HfZr2B6 (space group No. 191)
functional: HSE12
bulk modulus B0: 259 GPa

Sr3Sc4O9 (space group No. 166)
functional: SevenNet-0 (machine-learned potential)
bulk modulus B0: 121 GPa

Ti2TeSe5 (space group No. 6)
functional: rVV10
bulk modulus B0: 31 GPa

In3GaP2Sb2 (space group No. 25)
functional: PET-MAD-S 1.6 (machine-learned potential)
bulk modulus B0: 54 GPa

Cu2CdIn2Se3S2 (space group Cm)
functional: PBEsol
bulk modulus B0: 65 GPa

ZrAl2Ge (space group I4/mmm)
functional: PBEsol
bulk modulus B0: 113 GPa

Sr2CoRuFe2Si4 (space group No. 21)
functional: PBEsol
bulk modulus B0: 85 GPa

HfTaNbC3 (space group I4mm)
functional: PBEsol
bulk modulus B0: 304 GPa

Ni3Cu2Ge (space group No. 65)
functional: PBEsol
bulk modulus B0: 198 GPa

GaAlSSe2 (space group No. 9)
functional: PBE0-1/3
bulk modulus B0: 33 GPa

V3W2 (space group No. 139)
functional: PBEsol
bulk modulus B0: 246 GPa

Al2PAs (space group No. 11)
functional: r²SCAN
bulk modulus B0: 75 GPa